With LDA, we obtain for rhombohedral Bi2LaY (R-3m) (remark: without LO-TO splitting) a highest optical phonon frequency at Γ of 161 cm-1.
With r2SCAN+SOC, we obtain for the (110) tetragonal Rh4Sc5Zr surface (P4/mmm) (6.8 Å thin film) a work function of 3.86 eV.
With r2SCAN+D3(BJ), we obtain for the (100) orthorhombic Ga5N2P3 surface (Imm2) (7.1 Å thin film) an electron affinity χ of 3.82 eV.
Calculations on the (100) tetragonal AgBaNaSe4Sn surface (I-4) (7.4 Å thin film) with PBEsol+D3(BJ)+SOC yield a theoretical energy gap of 1.66 eV.
With HSE06, we obtain for Se substituting for Te in Pd6SnTe2 (P31m) (1 in 12) a DOS near E_F (about ±0.4 eV) of 0.369 states/eV per atom.
With HSE06, we obtain for the (11-20) trigonal INaNiO6 surface (P312) (7.4 Å thin film) a largest on-site spin moment of 0.831 μ_B.
Calculations on the (010) monoclinic C4MoSi3 surface (Cm) (4.6 Å thin film) with LDA yield a DOS near E_F (about ±0.2 eV) of 0.218 states/eV per atom.
With optB88-vdW, we obtain for the (100) tetragonal BiHfMg surface (P4/nmm) (8.7 Å thin film) (remark: doubtful: it includes the strain energy of another functional's geometry) a surface energy of 1.09 J/m2.
Calculations on orthorhombic ordered MgGa2Sn0.5Ge0.5N4 (Amm2) with TASK yield a threshold energy for strong absorption (10 per micrometer) of 3.995 eV, a 589 nm reflectivity of 15.06 %, a refractive index n (λ = 589 nm) of 2.267, an optical constant k at λ = 589 nm of 0.057, a refractive index n (λ = 193 nm) of 2.681 and an optical constant k at λ = 193 nm of 0.681.
Calculations on trigonal Se4Ta2Te2W (P3m1) with BEEF-vdW (remark: doubtful: the cell's symmetry or starting geometry may have kept it from a lower structure) yield a DOS near E_F (about ±0.4 eV) of 0.586 states/eV per atom.
Calculations on the (10-10) beta-Cr2N surface (16.3 Å thin film) with LDA (remark: doubtful: it includes the strain energy of another functional's geometry) yield a surface energy of 3.12 J/m2.
Calculations on a neutral Au interstitial in Mg4AuSn (R-3m) (24-atom cell, from the pure elements) with AM05 (remark: doubtful: it includes the strain energy of another functional's geometry) yield an E_f of -1.16 eV.
With r2SCAN+SOC, we obtain for a Pt_Ag center in orthorhombic AgS3Ta (Cmcm) (1 out of 6) a DOS near E_F (about ±0.4 eV) of 0.173 states/eV per atom.
Calculations on a slab cut parallel to the (10-10) plane of Al5V (~13 Å slab cut parallel to {11-20} of the hexagonal parent structure, with Tl occupying the outermost Al sites) with PBEsol yield a work function of 3.98 eV.
Calculations on the (001) orthorhombic Ca3Ir2Zn3 surface (Cmcm) (7.4 Å thin film) with LDA (remark: doubtful: it includes the strain energy of another functional's geometry) yield a surface energy of 1.31 J/m2.
With PBEsol, we obtain for a (010) film of Hf3Pt2PdZnIn2 (about 13 Å thick ({10-10} on the underlying hexagonal axes)) a lattice parameter a of 3.404 Å, a length of lattice vector b of 7.400 Å, a nearest-neighbor distance averaged over all atoms of 2.661 Å and a vertical height h between the lowest and highest atoms of 10.86 Å.